{"compound": "Ni3Ir", "space_group": "P4/mmm", "system": "(110) facet, 9.2 Å thin film", "method": "DFT-HSE06", "remark": "doubtful: the cells may be in different spin or electronic states, so their differences needn't come from the stated change", "near-Fermi-level density of states (DOS, window half-width ≈ 0.2 eV) [states/eV per atom]": 0.271, "spin polarization near the Fermi level [%]": -12.68, "max. atomic spin moment ms [μB]": 1.154}
{"compound": "Ga2Rh3V", "space_group": "P4/mmm", "system": "(110) facet, 6.0 Å thin film", "method": "r2SCAN+SOC", "near-Fermi-level density of states (DOS, window half-width ≈ 0.2 eV) [states/eV per atom]": 0.697}
{"compound": "Bi8Pd3Pt", "space_group": "R-3", "system": "(0001) facet, 3.9 Å thin film", "method": "r2SCAN+SOC", "remark": "doubtful", "near-Fermi-level density of states (DOS, window half-width ≈ 0.2 eV) [states/eV per atom]": 0.454}
{"compound": "Co5ZrHf4", "space_group": "P4/mmm", "system": "(110) facet, 8.8 Å thin film", "method": "DFT-r2SCAN", "remark": "doubtful", "near-Fermi-level density of states (DOS, window half-width ≈ 0.2 eV) [states/eV per atom]": 0.628, "max. atomic spin moment ms [μB]": 1.402}
{"compound": "Fe2CoPdNi2", "system": "(100) film, about 11 Å thick (on the ordered crystal's own axes), with Mn for the outermost Ni", "method": "DFT-PBEsol", "near-Fermi-level density of states (DOS, window half-width ≈ 0.2 eV) [states/eV per atom]": 0.952, "spin polarization near the Fermi level [%]": -61.33, "max. atomic spin moment ms [μB]": 3.738}
{"compound": "AlZnY4", "space_group": "P4/mmm", "method": "DFT (LDA)", "near-Fermi-level density of states (DOS, window half-width ≈ 0.2 eV) [states/eV per atom]": 1.156}
{"compound": "MgSc3Ru2", "space_group": "P4/mmm", "system": "(110) surface, 6.8 Å film", "method": "HISS", "near-Fermi-level density of states (DOS, window half-width ≈ 0.2 eV) [states/eV per atom]": 0.523}
{"compound": "RhSc3", "space_group": "Pnma", "system": "(010) facet, 4.2 Å thin film", "method": "HSE12s", "near-Fermi-level density of states (DOS, window half-width ≈ 0.2 eV) [states/eV per atom]": 0.710}
{"compound": "BaPdAgZn", "space_group": "R3m", "system": "(11-20) surface, 4.5 Å film", "method": "DFT-r2SCAN", "near-Fermi-level density of states (DOS, window half-width ≈ 0.2 eV) [states/eV per atom]": 0.451}
{"compound": "cobalt digermanide (CoGe2)", "space_group": "C2/m", "system": "(100) facet, 14.4 Å thin film", "method": "DFT (LDA)", "near-Fermi-level density of states (DOS, window half-width ≈ 0.2 eV) [states/eV per atom]": 0.503}
{"compound": "RuMo2V3", "space_group": "Cmmm", "system": "(010) facet, 12.8 Å thin film", "method": "DFT-HSE06", "near-Fermi-level density of states (DOS, window half-width ≈ 0.2 eV) [states/eV per atom]": 0.532}
{"compound": "Sn2Al3CoY3", "space_group": "P-62m", "method": "r2SCAN+rVV10", "near-Fermi-level density of states (DOS, window half-width ≈ 0.2 eV) [states/eV per atom]": 0.317}
{"compound": "AlNiZr", "space_group": "P-62m", "system": "(10-10) facet, 17.8 Å thin film", "method": "DFT-r2SCAN", "near-Fermi-level density of states (DOS, window half-width ≈ 0.2 eV) [states/eV per atom]": 0.570}
{"compound": "lithium (Li)", "system": "slab model of the (0001) surface, ~15 Å thick, outermost Li replaced by Mn", "method": "DFT-r2SCAN", "near-Fermi-level density of states (DOS, window half-width ≈ 0.2 eV) [states/eV per atom]": 0.572, "spin polarization near the Fermi level [%]": -26.06, "max. atomic spin moment ms [μB]": 4.231}
{"compound": "NiHf4Ge", "space_group": "I422", "method": "DFT-r2SCAN", "near-Fermi-level density of states (DOS, window half-width ≈ 0.2 eV) [states/eV per atom]": 1.090}
{"compound": "GaMg3", "space_group": "Pm-3m", "system": "(111) facet, 7.5 Å thin film", "method": "DFT-PBEsol", "near-Fermi-level density of states (DOS, window half-width ≈ 0.2 eV) [states/eV per atom]": 0.381}
{"compound": "Sn3FeCa", "space_group": "I4mm", "system": "(100) facet, 4.7 Å thin film", "method": "DFT-PBEsol", "near-Fermi-level density of states (DOS, window half-width ≈ 0.2 eV) [states/eV per atom]": 0.923, "spin polarization near the Fermi level [%]": -32.28, "max. atomic spin moment ms [μB]": 2.120}
{"compound": "TaAl6", "space_group": "I4/mmm", "system": "(001) surface, 14.3 Å film", "method": "DFT-r2SCAN", "near-Fermi-level density of states (DOS, window half-width ≈ 0.2 eV) [states/eV per atom]": 0.563}
{"compound": "W5Nb2", "space_group": "R-3m", "system": "(0001) facet, 6.4 Å thin film", "method": "optB88-vdW", "near-Fermi-level density of states (DOS, window half-width ≈ 0.2 eV) [states/eV per atom]": 1.097}
{"compound": "AlZn2Pd6La3", "space_group": "P-3m1", "system": "(10-10) facet, 4.9 Å thin film", "method": "DFT-PBEsol", "near-Fermi-level density of states (DOS, window half-width ≈ 0.2 eV) [states/eV per atom]": 0.486}
{"compound": "niobium digermanide (NbGe2)", "space_group": "P6_422", "system": "(0001) facet, 9.0 Å thin film", "method": "HSE12", "near-Fermi-level density of states (DOS, window half-width ≈ 0.2 eV) [states/eV per atom]": 0.552}
{"compound": "Ni3Pt", "space_group": "I4/mmm", "system": "(100) facet, 3.6 Å thin film", "method": "HSEsol", "remark": "doubtful: the cells may be in different spin or electronic states, so their differences needn't come from the stated change", "near-Fermi-level density of states (DOS, window half-width ≈ 0.2 eV) [states/eV per atom]": 0.243, "spin polarization near the Fermi level [%]": -4.83, "max. atomic spin moment ms [μB]": 1.365}
{"compound": "Ca4Ba3", "space_group": "I4/mmm", "method": "DFT-PBEsol", "near-Fermi-level density of states (DOS, window half-width ≈ 0.2 eV) [states/eV per atom]": 1.399}
{"compound": "RhMg2", "space_group": "P-62m", "method": "DFT-PBEsol", "near-Fermi-level density of states (DOS, window half-width ≈ 0.2 eV) [states/eV per atom]": 0.354, "shear modulus (VRH average) [GPa]": 36.61, "isotropic Young's modulus in the Voigt–Reuss–Hill (VRH) scheme [GPa]": 96.19, "C11 [GPa]": 149.5, "C12 [GPa]": 69.23, "C13 [GPa]": 56.84}
{"compound": "MoV5", "space_group": "Cmmm", "system": "(100) facet, 4.2 Å thin film", "method": "DFT-PBEsol", "near-Fermi-level density of states (DOS, window half-width ≈ 0.2 eV) [states/eV per atom]": 1.567}
{"compound": "NiLa3Si3", "space_group": "Imm2", "system": "(010) facet, 8.7 Å thin film", "method": "DFT-HSE06", "near-Fermi-level density of states (DOS, window half-width ≈ 0.2 eV) [states/eV per atom]": 0.755}
{"compound": "Al2Ag3Au3", "space_group": "P-62m", "system": "(10-10) facet, 12.5 Å thin film", "method": "DFT-r2SCAN", "near-Fermi-level density of states (DOS, window half-width ≈ 0.2 eV) [states/eV per atom]": 0.275}
{"compound": "Zn4YSr3", "space_group": "P4/mmm", "system": "(110) facet, 13.2 Å thin film", "method": "DFT-r2SCAN", "near-Fermi-level density of states (DOS, window half-width ≈ 0.2 eV) [states/eV per atom]": 0.816}
{"compound": "PdRhAs", "space_group": "P-62m", "system": "(10-10) facet, 16.7 Å thin film", "method": "DFT-r2SCAN", "near-Fermi-level density of states (DOS, window half-width ≈ 0.2 eV) [states/eV per atom]": 0.328}
{"compound": "Ni5Co", "space_group": "P4/mmm", "system": "(101) facet, 4.8 Å thin film", "method": "DFT-HSE06", "remark": "doubtful: the cells may be in different spin or electronic states, so their differences needn't come from the stated change", "near-Fermi-level density of states (DOS, window half-width ≈ 0.2 eV) [states/eV per atom]": 0.296, "spin polarization near the Fermi level [%]": -12.55, "max. atomic spin moment ms [μB]": 2.247}
{"compound": "Cd2Hg", "space_group": "I4/mmm", "system": "(001) facet, 13.0 Å thin film", "method": "TASK", "remark": "doubtful", "near-Fermi-level density of states (DOS, window half-width ≈ 0.2 eV) [states/eV per atom]": 0.382}
{"compound": "Nb2TiSnS8", "space_group": "Cm", "system": "2D slab, 2 ML", "method": "r2SCAN+D3(BJ)", "near-Fermi-level density of states (DOS, window half-width ≈ 0.2 eV) [states/eV per atom]": 0.382}